Calculated properties

Al$_2$Se$_3$ (aluminum selenide), slab model of the (110) surface, approximately 7 Å thick, with Te on the outermost Se sites by HSEsol → electron affinity (EA) 3.65 eV
Cu$_3$Ga$_3$SiSe$_8$ (P-4, tetragonal), Ag atom occupying a Cu lattice site (Ag$_{Cu}$) (site 2 of 2), site fraction 1/6 by HSE06 → calculated widest band gap in the vicinity of the Fermi level 1.978 eV, calculated energy gap between occupied and unoccupied states 1.978 eV
CsRbPtC$_2$ (cesium rubidium platinum carbide) (P3m1, trigonal) by rev-vdW-DF2 → electron effective mass 0.35 m_e
TiNb$_2$Ge$_6$ (titanium niobium germanide) (C222, orthorhombic) by PET-OMat-S (machine-learned potential) → atomic volume 16.4 Å³/atom
TaNi9Sb2 (P4/mmm), neutral Ni vacancy (site 3 of 4), 48-atom cell by PBEsol → average DOS within approximately ±0.4 eV of the Fermi level 0.645 states/eV per atom
Sr2Ag2NiO2Se2 (I4/mmm), (100) surface, 5.9 Å film by r²SCAN → calculated band gap 0.00 eV
CaAl2SiO6 (Cc), Sn substituting for Al (6-fold site), 1 in 8 by r2SCAN+rVV10 (remark: doubtful: it includes the strain energy of another functional's geometry) → substitution energy E$_{sub}$ 6.04 eV
Sc$_2$Ti$_2$Sn$_2$O (scandium titanium tin oxide) (I4/mmm, tetragonal), neutral N interstitial defect (N$_{i}$), vs. pure elements, 35 atoms/cell by PBEsol → defect formation enthalpy ΔH$_f$ -1.31 eV